Computed values

DFT (r2SCAN) run on Ge2Si5C [P3m1, No. 156], under 3 GPa finished: volume change = -2.855 %
GFN1-xTB (tight binding) run on Zr3TiSe8 [Cmmm], -1.5% uniaxial strain along [010] finished: E_strained − E_unstrained = 2.023 meV atom⁻¹, uniaxial tensile stress (negative in compression) = -1.768 GPa
DFT (LDA) run on C3I3N3 [R-3c, No. 167], under 4.5 GPa finished: mean atomic volume = 16.8 A^3/atom
PBEsol+D3 run on ordered LaP0.5As0.5 [P4/mmm, No. 123] finished: DOS near EF (about ±0.2 eV) = 0.113 states/eV per atom
DFT (PBEsol) run on In8N7Sb [P-4m2] finished: C44 = 57.66 GPa, polycrystalline Poisson's ratio ν (Hill average) = 0.338, empirically predicted hardness HV = 6.075 GPa, polycrystalline longitudinal sound velocity = 4.899 km s⁻¹, polycrystalline transverse sound velocity = 2.423 km s⁻¹, Debye temperature from elastic wave velocities = 313.5 K
hybrid DFT (HSE06) run on NaCl-type CdS, +3.6% equibiaxial strain in (111), other strain components zero finished: theoretical smallest valence-to-conduction band gap at the same k-point = 2.058 eV, E_strained − E_unstrained = 26.61 meV atom⁻¹, average in-plane stress (tensile positive) = 5.692 GPa [experiment: unstrained CdS (hexagonal, P63mc): band gap = 2.42 eV]
DFT (r2SCAN) run on Cd4Zn3S6Se [R3m] finished: theoretical smallest valence-to-conduction band gap at the same k-point = 1.181 eV
mBEEF run on Ru4FeAl3 [P4/mmm] finished: magnetic moment per atom = 0.00 μ_B/atom
MACE-MPA-0 (machine-learned potential) run on Ca2PdAu3Cd2 [P3m1, No. 156] finished: lowest zone-center optical phonon frequency (negative if imaginary) = 39.03 cm^-1
PET-MAD-S 1.6 (machine-learned potential) run on Mg3Y3RhAgAu [P-6] finished: lowest zone-center optical phonon frequency (negative if imaginary) = 69.77 cm^-1
DFT (PBEsol) run on MgZn5S6 [P3m1, No. 156] finished: theoretical smallest valence-to-conduction band gap at the same k-point = 2.158 eV
DFT (LDA) run on LiRhS2 [R-3m] finished: mean atomic volume = 15.1 A^3/atom
SevenNet-0 (machine-learned potential) run on ScNbMn2 [P4/mmm, No. 123] (remark: without LO-TO splitting) finished: highest phonon wavenumber at q = 0 (without LO–TO splitting) = 233 cm^-1
SevenNet-0 (machine-learned potential) run on CrFe2Ni5 [I4/mmm, No. 139], -3% equibiaxial strain in (001), other strain components zero finished: E_strained − E_unstrained = 19.50 meV atom⁻¹, average in-plane stress (tensile positive) = -9.873 GPa
TM run on Hf3Ta5N8 [Amm2, No. 38] finished: DOS near EF (about ±0.4 eV) = 0.326 states/eV per atom
DFT (r2SCAN) run on 4H-SnS2, uniaxial strain ε = -2% along [11-20] finished: strong-absorption onset (α = 10 μm⁻¹) = 3.174 eV, reflectance (589 nm) = 23.76 %, refractive index at a wavelength of 589 nm = 2.902, optical constant k at λ = 589 nm = 0.010, refractive index at a wavelength of 193 nm = 2.686, optical constant k at λ = 193 nm = 2.243 [experiment: unstrained SnS2 (P-3m1): refractive index = 2.16 (at 589 nm, least principal value)]
LC-ωPBE run on Zn2Ti2SnO8 [C2/m, No. 12] finished: Debye temperature from elastic wave velocities = 416.6 K
r2SCAN+D3(BJ) run on C6N4 [P2_1/c, No. 14] finished: lattice parameter a = 6.891 Å, lattice parameter c = 9.401 Å, volumetric mass density = 1.409 g/cm^3, mean nearest-neighbour (NN) spacing = 1.196 Å, ∠(a, c) of the conventional cell = 129.4 degrees, smallest separation between any carbon atom and another atom = 1.153 Å
HSE06+D3(BJ) run on C10H6Br2AuI4N2 [P-1, No. 2] finished: theoretical bandgap energy = 0.00 eV
hybrid DFT (HSE06) run on V8O15 [P-1], +2.25% uniaxial strain along [010] finished: magnetic moment per atom = 0.43 μ_B/atom
hybrid DFT (HSE06) run on MoSn2S6 [P-31m] (remark: doubtful: it includes the strain energy of another functional's geometry) finished: formation energy = -0.37 eV/atom
PET-MAD-S 1.6 (machine-learned potential) run on In5GaP3Sb3 [P3m1, No. 156], uniaxial strain ε = +1.2% along [0001] finished: mean atomic volume = 29.3 A^3/atom
r2SCAN+D4 run on C10H6I2N2O4 [P-1, No. 2] finished: formation energy = -0.26 eV/atom
DFT (PBEsol) run on YWF6 [Fm-3m] finished: mean atomic volume = 18.3 A^3/atom